formula & case & functional & remark & result \\
\hline
TiN(100) clean surface & reaction SiMe2(NMe2)2 → SiMe2(NMe2)* + NMe2* (dissociative adsorption), in-plane supercell area 1.16 nm² & r2SCAN+rVV10 & not checked against measurements & energy change on going from the separated reactants to the product -1.26 eV; ΔE_rxn from the separated reactants to the product, at the most favourable site found -1.37 eV \\
amorphous HfO2 with 6.7×10¹⁴ OH/cm² & reaction O-[C3H9Si]* + Hf(NMe2)4 → O-Hf(NMe2)3* + [C3H9Si]NMe2 (Hf(NMe2)4 = tetrakis(dimethylamido)hafnium) at a full inhibitor layer of methoxytrimethylsilane (bound by SiMe3(OMe) + H* → SiC3H9* + CH4O; 2.5 per nm²), in-plane cell area 1.19 nm² & r2SCAN+rVV10 & not checked against measurements; one patch of a glass that a learned potential made; other bonds change too & energy of the adsorbed products relative to the separated reactants -0.34 eV; net reaction energy with reactants and products at infinite separation -0.22 eV \\
F–H bond scission in adsorbed HF to give adatoms on oxygen-precovered Ru(0001) (9.8 O atoms/nm²) & slab cell with a surface area of 1.02 nm² & r2SCAN+rVV10//rev-vdW-DF2 & not checked against measurements & reaction energy for separately adsorbed reactants and products 0.21 eV \\
bare C54 TiSi2(001) surface & reaction Mo(MeCp)(CO)2(NO) → Mo(MeCp)(CO)2* + NO* (Mo(MeCp)(CO)2(NO) = dicarbonyl(methylcyclopentadienyl)(nitrosyl)molybdenum), in-plane cell area 1.57 nm² & optB88-vdW//r2SCAN+rVV10 & not checked against measurements; the slab has a lower form & energy of the adsorbed products relative to the separated reactants -4.93 eV \\
β-Si3N4(0001) surface terminated with 6.0 OH nm⁻² and 6.0 NH nm⁻² & reaction Ru(dmbd)(CO)3 → Ru(dmbd)(CO)2* + CO (Ru(dmbd)(CO)3 = tricarbonyl(2,3-dimethylbutadiene)ruthenium), in-plane cell area 1.50 nm² & r2SCAN+rVV10 & not checked against measurements; the slab has a lower form & energy of the adsorbed products relative to the separated reactants 0.67 eV; net reaction energy with reactants and products at infinite separation 0.83 eV; desorption energy of the gaseous by-product 0.16 eV \\
elementary step W(C2H5)Cl4* + * → W(C2H4)Cl4* + H* on W(110) & - & r2SCAN+rVV10//rev-vdW-DF2 & this method puts whole depositions too far uphill & reaction energy for separately adsorbed reactants and products -1.12 eV \\
SiO2 (amorphous) & reaction Si-O + HCl → Si-Cl + H-O of one molecule with one Si-O bond, one site chosen for a low-lying TS, d(Si–O) = 1.63 Å, ∠Si–O–Si = 122°, 4 O on the attacked Si, 2 Si on the leaving O & r2SCAN on r2SCAN+rVV10 geometries & the same calculation in r2SCAN+rVV10 missed its lab check on reaction energies; a learned potential made the glass & reaction energy relative to the gas-phase molecule and the pristine glass (negative = exothermic) 0.63 eV \\
reaction Rh(C2H4)2(acac)* → Rh(C2H4)(acac)* + C2H4* on Rh(211) & acac: acetylacetonate & RPBE//rev-vdW-DF2 & this method puts whole depositions too far uphill & reaction energy for separately adsorbed reactants and products -1.40 eV \\
SiHN(C(CH3)(NCH(CH3)2))(CH(CH3)2)* → iPr-amd* + SiH* on Co(0001) & iPr-amd: N,N'-diisopropylacetamidinate & RPBE//rev-vdW-DF2 & not checked against measurements & reaction energy for separately adsorbed reactants and products 0.43 eV \\
the reaction CH2* → CH* + H* on Si-terminated PtSi(011) (axes b < a < c) & - & optB88-vdW//rev-vdW-DF2 & not checked against measurements; the surface itself rearranges & reaction energy for separately adsorbed reactants and products 0.41 eV \\
elementary step CH3C(O)2CHC(CH2)O* + * → CH3C(O)2CHC(CH)O* + H* on Mo(110) & - & RPBE//rev-vdW-DF2 & not checked against measurements & reaction energy for separately adsorbed reactants and products -0.23 eV \\
reaction Ni(acac)2* → Ni(CH3C(O)CHC(CH2)O)(acac)* + H* on Si-terminated NiSi2(111) & acac: acetylacetonate & r2SCAN+rVV10//rev-vdW-DF2 & this method puts whole depositions too far uphill & reaction energy for separately adsorbed reactants and products -0.80 eV \\
elementary step CF3C(O)O* + * → CF2C(O)O* + F* on Cu(111) & - & rev-vdW-DF2 & not checked against measurements & reaction energy for separately adsorbed reactants and products 0.80 eV \\
the reaction MoNF3* → MoNF2* + F* on Mo/N-terminated β-Mo2N(001) & - & r2SCAN+rVV10//rev-vdW-DF2 & this method puts whole depositions too far uphill & reaction energy for separately adsorbed reactants and products 0.60 eV \\
amorphous Al2O3 with 7.2×10¹⁴ OH/cm² & reaction Mo(CO)6 → Mo(CO)5* + CO at a full inhibitor layer of hexanethiol (bound by HexSH + OH* → C6H13S* + H2O; 4.5 per nm²), less one molecule per cell,, in-plane cell area 1.11 nm² & optB88-vdW//r2SCAN+rVV10 & not checked against measurements; one patch of a glass that a learned potential made; the slab has a lower form & net reaction energy with reactants and products at infinite separation 0.94 eV \\
H-covered Si0.75Ge0.25(001)-2×1 & reaction H* + H* → H2(g) (recombinative desorption) at the two atoms of one dimer (Si-H and Si-H), 2.41 nm² cell & RPBE//r2SCAN+rVV10 & not checked against measurements; one random arrangement of the alloy & reaction energy ΔE_r to the isolated products 1.80 eV; ΔE_rxn (adsorbed products, before desorption) 1.82 eV; desorption energy of the gaseous product -0.02 eV \\
reaction H2* + Cl* → HCl* + H* on Ir(111) precovered with 5.8 I per nm² & slab cell with a surface area of 1.03 nm² & optB88-vdW//rev-vdW-DF2 & not checked against measurements; an adsorbed state may be short-lived; only a state on top of the layer, and a chemisorbed one may have been missed & reaction energy for separately adsorbed reactants and products 0.03 eV \\
amorphous MoO3 with 4.1 OH per nm² (a model of molybdenum's native oxide) & reaction [C4H9S]* + Hf(NMe2)4 → NMe2* + [C4H9S]Hf(NMe2)3 (Hf(NMe2)4 = tetrakis(dimethylamido)hafnium) at a full inhibitor layer of butanethiol (bound by BuSH + OH* → C4H9S* + H2O; 4.1 per nm²), less one molecule per cell,, 1.46 nm² cell & rev-vdW-DF2//r2SCAN+rVV10 & not checked against measurements; in the adsorbed product the ligand only bridges to the surface; one patch of a glass that a learned potential made & energy of the adsorbed products relative to the separated reactants -0.03 eV \\
otherwise hydrogen-covered silicon (001)-(2×1) surface & reaction CH3* + H* → CH4(g) (recombinative desorption) at the two atoms of one dimer (Ge-CH3 and Ge-H), in-plane supercell area 2.36 nm² & ωB97M-V//r2SCAN+rVV10 & not checked against measurements & reaction energy ΔE_r to the isolated products 1.32 eV; ΔE_rxn (adsorbed products, before desorption) 1.09 eV; desorption energy of the gaseous product 0.23 eV \\
(100) germanium with a 2×1 dimer reconstruction and every dimer atom singly H-terminated & etch step (*Ge)GeF3 + HF(g) → *GeH + GeF4(g) (HF breaking the last Ge-Ge back bond; once the site has reacted with 2 HF), A_cell = 1.28 nm² & r2SCAN+rVV10 & not checked against measurements; may include the relief of strain in an etched pit & reaction energy ΔE_r (free reactants → free products) 0.48 eV; reaction energy from separated reactants to adsorbed products 0.39 eV; desorption energy of the gas-phase product 0.09 eV \\
Si(100)-(2×1), with one H on each dimer atom & reaction Si-H* + Si3H8 → Si-SiH2(SiH3)* + SiH4, 1.18 nm² cell & optB88-vdW//r2SCAN+rVV10 & not checked against measurements & energy of the adsorbed products relative to the separated reactants -0.59 eV; net reaction energy with reactants and products at infinite separation -0.40 eV; desorption energy of the gaseous by-product 0.19 eV \\
SiH2I_ads → SiH2_ads + I_ads on silicon-terminated NbSi2(10-12) & - & rev-vdW-DF2 & not checked against measurements; a bond is so stretched that an adsorbate may be little more than its pieces & reaction energy for separately adsorbed reactants and products -0.51 eV \\